First-principles data

We ran DFT-r2SCAN on the (0001) face of In3 Ir2 (space group P-3m1, no. 164) (22.0 Å film) and found that its density of states within about 0.2 eV of the Fermi energy is 0.529 states/eV per atom.

When the (110) face of Ag1 In1 Sn3 (space group C2/m, no. 12) (12.7 Å film) is calculated with DFT (LDA), the density of states within about 0.2 eV of the Fermi energy is 0.405 states/eV per atom.

We ran vdW-DF-cx on a slab cut parallel to the (0001) plane of Nb4 W3 (about 13 Å thick ({111} on the underlying cubic axes), with V for the outermost W) and found that its density of states within about 0.2 eV of the Fermi energy is 0.900 states/eV per atom, its spin polarization near the Fermi level is 2.21 % and its highest spin magnetic moment among all atomic sites is 0.801 μ_B.

When the (10-10) face of Cr1 Ni5 (space group P-62m, no. 189) (7.4 Å film) is calculated with DFT-PBEsol, the density of states within about 0.2 eV of the Fermi energy is 1.552 states/eV per atom, the spin polarization near the Fermi level is 8.77 % and the highest spin magnetic moment among all atomic sites is 0.808 μ_B.

We ran DFT-PBEsol on the (010) face of S1 Sc5 Se4 (space group Immm, no. 71) (5.3 Å film) and found that its density of states within about 0.2 eV of the Fermi energy is 0.504 states/eV per atom.

When the (100) face of Cr1 Fe2 Pd8 (space group C2/m, no. 12) (13.2 Å film) is calculated with DFT-r2SCAN (remark: not the ground state), the density of states within about 0.2 eV of the Fermi energy is 0.820 states/eV per atom, the spin polarization near the Fermi level is -1.48 % and the highest spin magnetic moment among all atomic sites is 3.596 μ_B.

When the (100) face of N1 Ti1 V1 (space group P4/nmm, no. 129) (4.5 Å film) is calculated with rVV10, the density of states within about 0.2 eV of the Fermi energy is 0.697 states/eV per atom.

We ran WC on the (11-20) surface of Co4PdNi (space group P-6m2) (7.6 Å film) and found that its density of states within about 0.2 eV of the Fermi energy is 1.062 states/eV per atom, its spin polarization near the Fermi level is -75.30 % and its highest spin magnetic moment among all atomic sites is 1.955 μ_B.

When the (100) surface of PdCu3 (space group I4/mmm) (9.2 Å film) is calculated with HISS+SOC, the density of states within about 0.2 eV of the Fermi energy is 0.193 states/eV per atom.

We ran DFT-r2SCAN on Ga1 La1 Pd1 (space group P-62m, no. 189) and found that its density of states within about 0.2 eV of the Fermi energy is 0.634 states/eV per atom.

We ran DFT-r2SCAN on the (001) surface of YRh4Ge2 (space group P42/mnm) (3.8 Å film) and found that its density of states within about 0.2 eV of the Fermi energy is 0.639 states/eV per atom.

When a (001) film of YFe4Sn6 (about 9 Å thick (on the ordered crystal's own axes), with Pb for the outermost Sn) is calculated with HISS, the density of states within about 0.2 eV of the Fermi energy is 0.264 states/eV per atom, the spin polarization near the Fermi level is 3.83 % and the highest spin magnetic moment among all atomic sites is 2.979 μ_B.

When a (10-11) film of Fe4Ni (about 8 Å thick ({733} on the underlying cubic axes), with Mn for the outermost Fe) is calculated with GAM, the density of states within about 0.2 eV of the Fermi energy is 0.885 states/eV per atom, the spin polarization near the Fermi level is -66.36 % and the highest spin magnetic moment among all atomic sites is 3.860 μ_B.

We ran DFT-r2SCAN on the (110) face of Ga1 Ru2 V2 (space group Cmcm, no. 63) (11.9 Å film) and found that its density of states within about 0.2 eV of the Fermi energy is 0.643 states/eV per atom.

We ran DFT-HSE06 on BaMg2AuZn (space group I4mm) and found that its density of states within about 0.2 eV of the Fermi energy is 0.608 states/eV per atom.

When Al2 As1 Sb1 (space group R-3m, no. 166) is calculated with DFT (LDA), the density of states within about 0.2 eV of the Fermi energy is 0.375 states/eV per atom and the mean Fermi velocity ⟨vF⟩ is 8.328 10⁵ m/s.

When the (110) surface of Mn3Pt2Ni5 (space group Pmmm) (4.2 Å film) is calculated with DFT-PBEsol, the density of states within about 0.2 eV of the Fermi energy is 1.276 states/eV per atom, the spin polarization near the Fermi level is -15.50 % and the highest spin magnetic moment among all atomic sites is 3.601 μ_B.

We ran DFT (LDA) on the (110) surface of HfZrMoIr (space group F-43m) (11.5 Å film) and found that its density of states within about 0.2 eV of the Fermi energy is 0.984 states/eV per atom.

We ran DFT-PBEsol on VNiGa (space group P-6m2) and found that its density of states within about 0.2 eV of the Fermi energy is 1.065 states/eV per atom, its mean Fermi velocity ⟨vF⟩ is 1.889 10⁵ m/s, its shear modulus (VRH average) is 75.64 GPa, its Hill-averaged Young's modulus is 199.6 GPa, its elastic stiffness coefficient c11 is 323.4 GPa and its elastic stiffness coefficient c12 is 162.5 GPa.

When the (101) face of Co2 In1 Nb2 (space group P4/mbm, no. 127) (7.0 Å film) is calculated with DFT-PBEsol, the density of states within about 0.2 eV of the Fermi energy is 1.044 states/eV per atom.

When the (100) face of Ge1 S2 Si1 Y4 (space group I-4m2, no. 119) (11.3 Å film) is calculated with r²SCAN+SOC, the density of states within about 0.2 eV of the Fermi energy is 0.168 states/eV per atom.

When the (110) surface of V2Al3 (space group P4/m) (8.5 Å film) is calculated with optB86b-vdW, the density of states within about 0.2 eV of the Fermi energy is 0.798 states/eV per atom.

When the (001) face of Ni3 Ru4 (space group C2/m, no. 12) (22.8 Å film) is calculated with DFT-PBEsol, the density of states within about 0.2 eV of the Fermi energy is 1.159 states/eV per atom.

We ran mBEEF on a slab cut parallel to the (100) plane of Ge1 Sb1 Ta1 (about 7 Å thick (on the ordered crystal's own axes), with Nb for the outermost Ta) and found that its density of states within about 0.2 eV of the Fermi energy is 0.761 states/eV per atom.